Computed values

RbAuF₆ in R3̄, rhombohedral / PBEsol (remark: doubtful) / conduction-band effective mass: 4.60 m₀
Sr₂GeO₄ in Fddd, orthorhombic, -0.8% uniaxial strain along [100] / PBEsol / conduction-band effective mass: 0.39 m₀
MgZn₅O₆ in C222, orthorhombic, -1.6% biaxial strain in the (010) plane / PBEsol / conduction-band effective mass: 0.18 m₀
As₂SSe₂ in R3̄m, rhombohedral, +1.2% uniaxial strain along [11-20] / rev-vdW-DF2 (remark: doubtful: the gap is so narrow that the bands may be inverted) / conduction-band effective mass: 0.11 m₀
CdP₂ in Pna2₁, orthorhombic, at 2 GPa / HSE06 / conduction-band effective mass: 0.48 m₀
Cs4K2SbP in P-6m2 / HSE06 / conduction-band effective mass: 0.20 m₀
BaMg₂P₂O₈ in P3̄, trigonal / TASK / conduction-band effective mass: 0.56 m₀
GaAl2BN4 in Imm2 / LDA / conduction-band effective mass: 0.31 m₀
BaLi4P2 in R-3m / LDA / conduction-band effective mass: 0.41 m₀
In₃GaAl₂As₆ in Cm, monoclinic, -1.2% biaxial strain in the (001) plane / PBEsol / conduction-band effective mass: 0.04 m₀
Sc2In2GaN5 in R3m, at 20 GPa / SCAN / conduction-band effective mass: 0.56 m₀
ordered Mg₀.₂₅Zn₀.₇₅Te in P3m1, trigonal / PBEsol / conduction-band effective mass: 0.10 m₀
SrHfO₃ in Cmcm, orthorhombic, +2% uniaxial strain along [100], other dimensions held / PBEsol / conduction-band effective mass: 0.55 m₀
chalcopyrite CuBSe₂ in I4̄2d, tetragonal, at 3 GPa / AM05 / conduction-band effective mass: 0.42 m₀
C10H6O6 in C2/c / optB88-vdW / conduction-band effective mass: 3.53 m₀
fcc Xe / LDA / conduction-band effective mass: 0.39 m₀
BaMgS₂ in Pmmn, orthorhombic / r2SCAN / conduction-band effective mass: 0.49 m₀
AlPSe in P2₁/m, monoclinic / r²SCAN+D3(BJ) / conduction-band effective mass: 0.34 m₀
Cs₂HI in P4/mbm, tetragonal / r2SCAN / conduction-band effective mass: 0.67 m₀
Sc₂GaF₉ in P3̄m1, trigonal / r2SCAN (remark: doubtful) / conduction-band effective mass: 4.42 m₀
ordered Ga₀.₈₇₅Al₀.₁₂₅N in Cm, monoclinic, at 8 GPa / PBEsol / conduction-band effective mass: 0.21 m₀
ordered Sc₀.₂₅Al₀.₇₅N in R3m, rhombohedral, -2.25% biaxial strain in the (11-20) plane / r2SCAN / conduction-band effective mass: 1.02 m₀
CaBi₂O₆ in P3̄1m, trigonal / mBJ / conduction-band effective mass: 0.56 m₀
CsHBr₂ in I4/mcm, tetragonal / PBEsol / conduction-band effective mass: 0.35 m₀
Li₂SiSeO₆ in R3, rhombohedral / MS2 / conduction-band effective mass: 0.84 m₀
Ge₂H₇NS in Cc, monoclinic / r²SCAN+rVV10+SOC / conduction-band effective mass: 0.59 m₀
Sr₂CoZnO₂S₂ in P3m1, trigonal / r2SCAN / conduction-band effective mass: 2.15 m₀
YbI₂ in Pnma, orthorhombic / HSE06 / conduction-band effective mass: 0.50 m₀
ordered CsMg₀.₅Cd₀.₅Sb₀.₇₅As₀.₂₅ in Fmm2, orthorhombic, at 2 GPa / mBJ / conduction-band effective mass: 0.26 m₀
CaInCl₃ in R3m, rhombohedral / r2SCAN / conduction-band effective mass: 0.63 m₀
orthorhombic HgO / r²SCAN+D3(BJ) / conduction-band effective mass: 1.17 m₀
BaSrCa₂As₂O in I4mm, tetragonal / SCAN / conduction-band effective mass: 0.26 m₀